With DFT-r2SCAN, we obtain for KBi(SO₄)₂ in R32 a formation enthalpy of -1.64 eV per atom.
With DFT-r2SCAN, we obtain for KLuBeS₃ in Cmcm a formation enthalpy of -1.79 eV per atom.
With DFT-r2SCAN, we obtain for Rb₃RuOF₅ in I4mm a formation enthalpy of -2.46 eV per atom.
Calculations on La2Pd4Pt3 in Fmmm with DFT-r2SCAN yield a formation enthalpy of -0.83 eV per atom.
Calculations on RbGaH₃ in Imm2 with DFT-r2SCAN yield a formation enthalpy of -0.25 eV per atom.
Calculations on CaPtAl₄ in Cmcm with DFT-r2SCAN yield a formation enthalpy of -0.67 eV per atom.
Calculations on Hf3N2 in R3m with DFT-r2SCAN yield a formation enthalpy of -1.50 eV per atom.
With r²SCAN+U+rVV10, we obtain for TlCaFeCl5 in C2/c a formation enthalpy of -1.73 eV per atom.